interstitial O near the interface of amorphous HfO2 on amorphous SiO2, 1.8 Å into the amorphous HfO2 from interface 2, bonded to 4 Hf at charge +2, bonded to 2 Hf + 1 Si at charge -2 / HISS (remark: one site in one model; a metastable level in HSE06; includes a wider rearrangement of the stack; the defect moves or rebonds away from this site; not converged with the cell's size; its depth differs with its charge; the same calculation in HSE06 missed its lab check) / (-1/-2) charge transition level above the a-HfO2 VBM 1.38 eV